r2SCAN meta-GGA predicts that tetragonal gallium(III) oxide in I4/m, #87 has a magnetic moment of 0.00 μB/atom. r2SCAN+rVV10 predicts that rhombohedral InAsSe₃ in R3̄m, #166 has a magnetic moment of 0.00 μB/atom. r2SCAN+rVV10 predicts that SrMn2P2 in P-3m1 has a magnetic moment of 0.00 μB/atom. r2SCAN meta-GGA predicts that monoclinic NbMnAuSnSi in C2/m, #12 has a magnetic moment of 0.00 μB/atom. r2SCAN meta-GGA predicts that orthorhombic sodium gallium hydride in Cmcm, #63 has a magnetic moment of 0.00 μB/atom. r2SCAN meta-GGA predicts that Mo2Fe2SiAs in Pmc21 has a magnetic moment of 0.00 μB/atom. r2SCAN meta-GGA gives triclinic Sr₃YFeN₄ in P1̄, #2 a magnetic moment of 0.00 μB/atom. r2SCAN+rVV10 predicts that AgTiVO5 in P-1 has a magnetic moment of 0.00 μB/atom.